DFT results

We ran DFT (PBEsol) on LuCu2 (space group Imma) (remark: not checked against measurements) and found that its squared Drude plasma frequency (ħω_p)² along a is 35.5 eV², its square of the intraband plasma energy along the b axis is 19.0 eV² and its (ħω_p,c)² is 16.9 eV².